Calculated properties

## SrMg2Ir2 (I4/mmm)
r2SCAN meta-GGA results
DOS at the Fermi level: 0.17 per eV per atom

## BaCaPdSi3 (Fmmm)
r2SCAN meta-GGA results
DOS at the Fermi level: 0.39 per eV per atom

## Bi3NiMn2O9 (C2/c)
r2SCAN+U results
DOS at the Fermi level: 0.071 per eV per atom

## Sc2ZrFeCu2Al3 (Amm2)
r2SCAN meta-GGA results
DOS at the Fermi level: 0.66 per eV per atom

## SrPd2Al (P6_3/mmc)
r2SCAN meta-GGA results
DOS at the Fermi level: 0.42 per eV per atom

## AgIrSbO6 (P-31c)
r2SCAN meta-GGA results
DOS at the Fermi level: 0.22 per eV per atom

## Cu2Au8In (C2/m)
r2SCAN meta-GGA results
DOS at the Fermi level: 0.28 per eV per atom

## Ti2Pd3Ag (P4/mmm)
r2SCAN meta-GGA results
DOS at the Fermi level: 0.87 per eV per atom

## Sr2MgIrGa2 (Ibam)
r2SCAN meta-GGA results
DOS at the Fermi level: 0.55 per eV per atom

## Ba2SrSbO6 (Fm-3m)
r2SCAN meta-GGA results
DOS at the Fermi level: 0.56 per eV per atom

## Ba2SrSnN (P4/mmm)
r2SCAN+rVV10 results
DOS at the Fermi level: 0.60 per eV per atom

## HfZrCoCu (Amm2)
r2SCAN meta-GGA results
DOS at the Fermi level: 0.62 per eV per atom

## Pd6PtSi (R-3)
r2SCAN meta-GGA results
DOS at the Fermi level: 0.53 per eV per atom

## Sr3Pd6Al2 (Im-3m)
r2SCAN meta-GGA results
DOS at the Fermi level: 0.40 per eV per atom

## WMo2Cr (F-43m)
r2SCAN meta-GGA results
DOS at the Fermi level: 0.42 per eV per atom

## Ti3SbN (C2/m)
r2SCAN meta-GGA results
DOS at the Fermi level: 0.56 per eV per atom

## Ca2YCu9 (R-3m)
r2SCAN meta-GGA results
DOS at the Fermi level: 0.49 per eV per atom

## Pd3Bi2 (Ibam)
r2SCAN meta-GGA results
DOS at the Fermi level: 0.35 per eV per atom

## La2Nb2O5Se2 (I4/mmm)
r2SCAN meta-GGA results
DOS at the Fermi level: 0.19 per eV per atom

## La4Pt3Si (Pmm2)
r2SCAN meta-GGA results
DOS at the Fermi level: 0.65 per eV per atom

## Rh2CuAl (Fm-3m)
r2SCAN meta-GGA results
DOS at the Fermi level: 0.81 per eV per atom

## Mo3RhB3 (Cmcm)
r2SCAN meta-GGA results
DOS at the Fermi level: 0.47 per eV per atom

## CaYRh2Ga (Imm2)
r2SCAN meta-GGA results
DOS at the Fermi level: 0.48 per eV per atom

## YAu6Ga2 (C2/m)
r2SCAN meta-GGA results
DOS at the Fermi level: 0.34 per eV per atom